DFT results

* Ru(Me-amd)2(CO)2 adsorbed on Ru(10-15) precovered with 1.8 Me-amd per nm², 1.69 nm² cell, Me-amd: N,N'-dimethylacetamidinate: r2SCAN+rVV10//rev-vdW-DF2 (remark: the same calculation in rev-vdW-DF2 missed its lab check on clean surfaces) E_ads (negative if bound) -4.81 eV
* c-In₂O₃, nearest-neighbor C(O)–Mo(In) pair, ground-state structure at each charge state q: HSE06 (remark: not checked against measurements) charge-state +1 relaxation volume, Fermi level pinned to the valence band edge -1.9 Å3, Ω_rel for q = +1 with E_F at the conduction-band minimum 4.1 Å3, minimum dE_f/dε over defect orientations for biaxial tensile strain in the (001) plane, q = +1, E_F at the VBM 17 meV/%, largest (most positive) strain derivative of the formation energy among defect orientations, (001) biaxial tension, charge state +1, Fermi level at the valence band maximum 25 meV/%, dE_f/dε for uniaxial stress ∥ [110] (ε > 0 in tension, q = +1, E_F = E_VBM, min. over orientations) -19 meV/%, max. dE_f/dε over orientations (uniaxial stress ∥ [110], tensile ε > 0, q = +1, E_F = E_VBM) 30 meV/%
* (001)Ge/GeO₂ structure, O atom (bonded to 1 H at 0.98 Å and 2 Ge at 1.89 to 2.04 Å; bonded to the added H; 0.5 Å into the amorphous GeO2 from the interface) at interstitial H (charge +1; 0.1 Å into the amorphous GeO2 from the interface) in a stack: HSE06 (remark: one small model of the interface) net charge on O from ground-state IAO population analysis -0.74 e
* CH3C(CH2)NCCHN adsorbed on Co/Si-terminated CoSi2(110): r2SCAN+rVV10//rev-vdW-DF2 (remark: the same calculation in rev-vdW-DF2 missed its lab check) formation energy taking CH₄(g), NH₃(g) and H₂(g) as reference states 6.00 eV
* monoclinic HfO₂ in P2₁/c, no. 14, nearest-neighbor Ta(Hf)–Hᵢ pair, total spin moment of 0 μB in the 0 charge state and 1 μB in the -1 charge state: DD-r2SCAN + one-dimensional multiphonon theory with HSE06 coupling (remark: from an extrapolated curve; near or past the s-wave limit, so it only shows fast capture; such values missed their lab check badly, and real capture can be far faster) direct nonradiative multiphonon electron capture cross section at T = 300 K, initial charge state 0 1.8e-14 cm²
* LiF in Fm-3m, no. 225, under uniaxial tension along [110], all other stress components relaxed: r2SCAN d(Li–F) of the most stretched bond at tensile strain ε = 0% 1.995 Å, d(Li–F) of the most stretched bond at tensile strain ε = 1% 2.004 Å, d(Li–F) of the most stretched bond at tensile strain ε = 2.5% 2.018 Å, d(Li–F) of the most stretched bond at tensile strain ε = 5% 2.043 Å, d(Li–F) of the most stretched bond at tensile strain ε = 7.5% 2.068 Å, d(Li–F) of the most stretched bond at tensile strain ε = 10% 2.095 Å
* saturated GaN(10-10) with one Ga–NH₂ bond per topmost Ga and one N–H bond per topmost N, band of the scissor of NH2 bonded to Ga and Hf (mixed with the scissor of NH2 bonded to Ga; one mode per cell) at the reacting site after the step N-H* + HfCl4 → N-HfCl3* + HCl, cell covering 1.0 square nanometres: PBEsol (remark: not checked against measurements; the product may have lower forms; rough, from few k-points) integrated IR absorption intensity per cell, summed over both in-plane polarisations 67 km/mol
* reactant complex of the gas-phase abstraction Mo((CH3)3CN)2Cl2 + CH3 → Mo((CH3)3CN)2Cl + CH3Cl, multiplicity: doublet: PW6B95-D3(BJ)//ωB97X-D3(BJ) (remark: not checked against measurements) relative enthalpy ΔH at 298 K (isolated reactants taken as zero) -8.8 kJ mol⁻¹
* N on O's site with added H near the interface of amorphous SiO2 on amorphous InGaZnO4, 3.0 Å into the amorphous InGaZnO4 from interface 1: r2SCAN (remark: one site in one model; includes a wider rearrangement of the stack; an unsure charge correction; its depth differs with its charge; not checked against measurements) binding energy of H relative to a free H atom (positive if bound), charge state +4 before and after binding 3.37 eV
* ZnO in P63mc, Sn on Zn's site at the perfect basal screw dislocation, Burgers vector 1/3⟨11-20⟩, line along ⟨11-20⟩, core structure: shuffle set, in the middle of a six-membered ring, one defect per 12.9 Å of line: r2SCAN d_min(Sn–X) in bulk, X = any neighboring atom, charge state +2 1.97 Å, net charge on the tin atom from Löwdin population analysis, for the bulk defect with total charge +2 1.56 e
* ordered Ga₀.₁₂₅Al₀.₈₇₅N in Cm, no. 8, B(Ga) defect, ordered alloy, under the most favorable growth conditions for the defect, Δμ_B = -1.45 eV and Δμ_Ga = 0 eV relative to the elemental phases: r2SCAN with HSE06 band edges + a polaron self-interaction correction (remark: not checked against measurements) defect formation energy ΔH_D,q (q = +1, E_F = E_V) 1.24 eV
* diffusion of the pair of substitutional Mn and a vacancy on Si sites along the (131) twin boundary in C54 TiSi2, lattice parameters labelled so that a < b < c: PBEsol (remark: not checked against measurements) defect segregation energy, E_seg, from the TiSi₂ bulk to the boundary (negative for attraction) -1.86 eV
* non-crystalline In-Zn oxide of metal composition In:Zn = 5:1, O atom (bonded to 3 In and 1 Zn; 3.04 Å from the defect) at interstitial H (charge -1; as H on metal; nearest metals In at 1.7 Å, In at 1.8 Å, In at 2.7 Å, Zn at 3.4 Å and Zn at 3.6 Å): HSE06 on r2SCAN geometries (remark: such values missed their lab check; a learned potential made the glass; usually not the lowest form at this charge) electric quadrupole coupling constant C_Q of the O-17 nucleus -2.60 MHz
* amorphous indium gallium zinc oxide with an atomic ratio of In:Ga:Zn = 2:1:3, Zn atom (bonded to 4 O; 3.78 Å from the defect) at an O vacancy holding one H (charge -1; as H on metal; the missing O was bonded to 2 In, 1 Ga and 1 Zn; nearest metals In at 2.0 Å, In at 2.2 Å, Zn at 2.5 Å, Ga at 3.0 Å and Zn at 3.1 Å): r2SCAN (remark: not checked against measurements; a learned potential made the glass; metals trap two of the electrons, and in HSE06 such forms are almost never as stable as charge +1; without the cell's charged background, about 0.2 eV higher per unit of positive charge; with the core hole its sign may differ) initial-state Zn 1s binding energy relative to the average for zinc in the defect-free film -0.65 eV, ΔE_B(Zn 1s, initial state) with respect to the same site in the defect-free cell -0.34 eV
* α-quartz SiO2 in P3221, P on Si's site next to a vacancy of Si, net spin 0 μB at charge -1 and 1 μB at charge -2: r2SCAN (remark: one charge is never the lowest (negative U); this method missed its lab check) transition level ε(1-/2-) measured from the VBM 4.04 eV, transition level ε(1-/2-) measured down from the CBM 2.56 eV
* Mo(110) (clean surface), ordered monolayer of the carboxylic acid C7H5F9O2 (R-COOH → RCOO* + ½ H2, R = 1H,1H,2H,2H-perfluorohexyl), molecular coverage 2.86 nm⁻², 1 per periodic cell: rev-vdW-DF2 (remark: not checked against measurements) work function of the surface without the monolayer 4.83 eV